{"formula": "ramsdellite TiO2", "sg": "Pnma", "case": "Mg substituting for Ti, 1 in 8", "xc": "HSE06 hybrid DFT", "cell parameter a [Å]": 9.609, "unit-cell edge length b [Å]": 2.973, "lattice parameter c [Å]": 4.930, "average nearest-neighbor distance at the 6-coordinate dopant site [Å]": 2.060, "relative change in volume per atom [%]": 3.266}
{"formula": "Ca2YGa6", "case": "(10-10) thin film, about 13 Å thick ({11-20} on the underlying hexagonal axes)", "xc": "HSE06 hybrid DFT", "work function Φ [eV]": 4.19}
{"formula": "CaGa2Ge", "sg": "P4/mmm", "xc": "DFT (PBEsol)", "V/N [Å^3/atom]": 19.5}
{"formula": "Pt2CuAl", "sg": "P4/mmm", "case": "Li substitutional on Al (Li_Al), 25% Li", "xc": "r2SCAN meta-GGA", "mean density of states in a window of roughly ±0.4 eV centred on E_F [states/eV per atom]": 0.356}
{"formula": "LaRuIrAsP", "sg": "C2221", "xc": "r2SCAN+SOC", "ΔE_f [eV per atom]": -0.99}
{"formula": "W2S3Te", "sg": "C2/m", "case": "isolated sheet, 2 layers", "xc": "DFT-LDA", "cleavage energy [J/m^2]": 0.32}
{"formula": "LaLuO3", "sg": "P63/mmc", "xc": "TM", "effective mass of electrons [m₀]": 0.43}
{"formula": "MoTlOCl4", "sg": "C2", "case": "sheet, 2 layers", "xc": "rVV10", "cleavage energy [J/m^2]": 0.31}
{"formula": "Ag5Cu", "sg": "Amm2", "xc": "DFT-LDA", "mean density of states in a window of roughly ±0.4 eV centred on E_F [states/eV per atom]": 0.289}
{"formula": "SrAgCuGe2", "sg": "I-4m2", "xc": "OFR2", "mean density of states in a window of roughly ±0.4 eV centred on E_F [states/eV per atom]": 0.333}
{"formula": "ScGaO3", "sg": "R3", "case": "neutral Sc interstitial, 40-atom cell, from the pure elements", "xc": "r2SCAN meta-GGA", "remark": "doubtful", "formation enthalpy [eV]": 1.14}
{"formula": "MgAl2O4", "sg": "Cmcm", "case": "Pt substituting for Al, 1 in 12", "xc": "HSE06 hybrid DFT", "cell parameter a [Å]": 2.809, "unit-cell edge length b [Å]": 9.249, "lattice parameter c [Å]": 9.391, "average nearest-neighbor distance at the 6-coordinate dopant site [Å]": 2.078, "relative change in volume per atom [%]": 2.661}
{"formula": "Rb2SrSnTe4", "sg": "I-42m", "case": "(0 0 1) surface plane, 19.9 Å film", "xc": "BLYP", "E_vac − E_VBM [eV]": 4.92}
{"formula": "AgZnIn", "sg": "P3m1", "xc": "DFT (PBEsol)", "compression modulus [GPa]": 73}
{"formula": "CaMgLa2", "sg": "P4/mmm", "case": "Zr substituting for Ca, 1 in 8", "xc": "r2SCAN meta-GGA", "substitution energy E_sub [eV]": 1.01}
{"formula": "Pt10GeSi4", "sg": "C2/m", "case": "(100) surface, 10.2 Å film", "xc": "HSE06 hybrid DFT", "work function Φ [eV]": 5.36}